First-principles data

formula & symmetry & theory & field gradient Vzz (Cd) [×10²¹ V/m²] & field gradient's asymmetry (Cd) & field gradient Vzz (As) [×10²¹ V/m²] & field gradient's asymmetry (As) & quadrupole coupling size (As) [MHz] & highest NQR line (As) [MHz] \\
\hline
thortveitite-type Cd2As2O7 & C2/m & r2SCAN meta-GGA & 5.65 & 0.58 & 15.7 & 0.08 & 118 & 59.2 \\